Calculated properties

Calculations on Hf substituting for Zr (11-fold site) in Zr2Sn (P63/mmc) (1 in 24) with GGA-PBEsol yield a substitution energy E_sub of 0.27 eV. Experiment gives SnSe (Pnma) a work function of 3.9 eV. Calculations on the rock-salt tin(II) selenide(110) surface (Fm3̄m, #225) (14.7 Å thick layer) with PBEsol+SOC yield a work function of 4.19 eV. Calculations on ZrIrCo₄ (F4̄3m, #216) with GGA-PBEsol yield a density of states within about 0.4 eV of the Fermi energy of 1.281 states/eV per atom, a spin polarization near the Fermi level of -56.70 % and a maximum local spin moment of 1.495 Bohr magnetons. With PET-OMat-S (machine-learned potential), we obtain for La4FeRuRh2Ge8 (Cm) a Voigt–Reuss–Hill shear modulus of 41.90 GPa, an E_Hill of 108.8 GPa, a max. Γ phonon freq. (computed cell) of 272.1 1/cm, an energy relative to the composition-weighted average of La₂FeRhGe₄ and La₂RuRhGe₄ in their Amm2 forms of -1.775 meV/atom, a Poisson's ratio (Voigt–Reuss–Hill average) of 0.298 and a polycrystalline longitudinal sound velocity of 4.379 km s⁻¹. Calculations on the orthorhombic lanthanum titanium trioxide(100) surface (Pnma, #62) (5.6 Å thick layer) with optPBE-vdW yield a density of states within about 0.2 eV of the Fermi energy of 0.553 states/eV per atom. With r²SCAN+D3(BJ), we obtain for the (100) surface of Cs2SbOF5 (I4mm) (9.5 Å film) an E_surf of 0.20 J/m2. With SevenNet-0 (machine-learned potential), we obtain for Hf6C3N2O (C2/m) (remark: without LO-TO splitting) a highest Γ-point phonon frequency of 616 1/cm. With r²SCAN+D3(BJ)-ATM, we obtain for InAlS₃ (Cmc2₁, #36) a V/N of 22.3 Å^3/atom. With r²SCAN, we obtain for MgYAu4Al2 (R-3m) a density of states within about 0.4 eV of the Fermi energy of 0.357 states/eV per atom. Calculations on La substituting for Hf (next to 3 S and 3 Se) in Hf4S4SeTe3 (P3m1) (1 in 12) with MS1 yield a density of states within about 0.4 eV of the Fermi energy of 0.220 states/eV per atom. Calculations on a neutral Va_Cd center in Pb₂CdSe₂Te (P3̄m1, #164) (pure-element reservoirs, 24-atom supercell) with BEEF-vdW yield an energy of formation of 1.95 eV. Calculations on a neutral Va_Ga center in Rh₇Ga (Fm3̄m, #225) (32-atom simulation cell, Ga-rich chemical potentials) with HSE (remark: doubtful: it includes the strain energy of another functional's geometry) yield an energy of formation of 3.97 eV. With GGA-PBEsol, we obtain for an Ir_Zn center (site 1 of 8) in zinc(II) sulfide (P3m1, #156) (3.12% Ir-doped) (remark: doubtful: the moment doesn't fit the electron count, so bands are partly filled on this k-mesh) a M_tot per cell of 1.222 Bohr magnetons and a maximum local spin moment of 0.544 Bohr magnetons. Calculations on the (111) surface of Co8N (Fm-3m) (4.1 Å film) with HISS (remark: doubtful: the run may have ended in a false, metastable or unconverged electronic or spin state) yield a maximum local spin moment of 2.082 Bohr magnetons. Calculations on the (010) surface of Cu2ZnSiS3Se (Cm) (3.7 Å film) with GGA-PBEsol yield a CBM depth below vacuum of 3.71 eV. With rev-vdW-DF2, we obtain for Mn5Si3-type pentatitanium trisilicide a density of states within about 0.4 eV of the Fermi energy of 0.715 states/eV per atom. With rev-vdW-DF2, we obtain for Hf substituting for Zr (13-fold site) in Zr5Ru (C2/m) (1 in 30) a density of states within about 0.4 eV of the Fermi energy of 1.158 states/eV per atom. Calculations on the YRhSb(110) surface (F4̄3m, #216) (9.1 Å thick layer) with r²SCAN yield a work function of 3.50 eV. With HSE, we obtain for a (110) film of Pt₃Cu (parent-cubic {100} orientation, thickness of about 10 Å, with replacement of the outermost platinum by palladium) a calculated VBM–CBM gap of 0.00 eV. With GGA-PBEsol, we obtain for a neutral Cᵢ center in tantalum monocarbide (P6₃/mmc, #194) (cell size N_atoms = 36) a density of states within about 0.4 eV of the Fermi energy of 0.404 states/eV per atom. With GGA-PBEsol, we obtain for the Mg₄Pt₅Cu(110) surface (P4/mmm, #123) (8.3 Å thick layer) a calculated VBM–CBM gap of 0.00 eV. Calculations on the Cs₂Cd₂SPo₂(010) surface (C2/m, #12) (9.4 Å thick layer) with HSE yield an E_surf of 0.24 J/m2. With GGA-PBEsol, we obtain for a neutral Znᵢ center in Zn₇SSe₆ (Imm2, #44) (cell size N_atoms = 28) a calculated largest Eg near the Fermi energy of 0.770 eV and a calculated electronic gap between occupied and empty levels of 0.441 eV. With r²SCAN, we obtain for the Ba₂Pt(112̄0) surface (R3̄m, #166) (11.3 Å thick layer) a work function of 2.23 eV.